Simulation summary

Within r2SCAN meta-GGA, Ta₂Ru₃ (space group C2/m, #12) is found to have an average volume per atom of 15.3 Å3/atom.
The (301) surface of YCo4Si2 (space group P42/mnm) was studied in r2SCAN meta-GGA, where its γ_surf equals 1.95 J m⁻².
Within r2SCAN+U, Cr₂GeO₅ (space group P3̄m1, #164) is found to have a net magnetization of 0.00 μ_B/atom.
Within r2SCAN meta-GGA, the (20-1) surface of NiCr2S4 (space group C2/m) is found to have a valence band maximum below the vacuum level of 5.59 eV.
Within an optimally tuned hybrid (PBE-based, with a spin-orbit correction), magnesium telluride (space group R3̄m, #166) is found to have a computed optimally tuned hybrid-functional separation between the lowest direct gap and the fundamental gap of 0.16 eV.
Within r2SCAN+rVV10, LaMg₂MnGaP₄ (space group P2₁/c, #14) is found to have a computed band gap Eg of 0.88 eV.
Within r2SCAN meta-GGA, ScGe3N5 (space group P3m1) is found to have a calculated density of 5.36 g/cc, a decomposition energy (negative if stable) of 159 meV/atom and a cohesive energy per atom of 4.85 eV atom⁻¹.
Within r2SCAN+rVV10, Re(NH₃)₂O(OH)₂·2H₂O (space group P2₁/c, #14) is found to have a bulk modulus B of 46 GPa.
Within r2SCAN meta-GGA, bismuth trioxide (space group R3m, #160) is found to have a calculated density of 6.19 g/cc, a decomposition energy (negative if stable) of 326 meV/atom and a cohesive energy per atom of 3.58 eV atom⁻¹. In experiments on Bi2O3 (P21/c), the cohesive energy is 3.61 eV per atom (heats of formation). In experiments on Bi2O3 (α, P21/c), the density is 9.2 g/cm³ (directly measured density).
RuIrO₅ (space group P1̄, #2) was studied in r2SCAN+rVV10, where its calculated density equals 8.47 g/cc, its decomposition energy (negative if stable) equals 46 meV/atom, its cohesive energy per atom equals 5.00 eV atom⁻¹ and its density of states at the Fermi energy equals 0.32 per eV per atom.
Within r2SCAN meta-GGA, AuIrO₄ (space group R3̄, #148) is found to have a ΔHf of -0.39 eV atom⁻¹.
Within r2SCAN meta-GGA, KLaGe (space group Pnma, #62) is found to have an average volume per atom of 34.0 Å3/atom.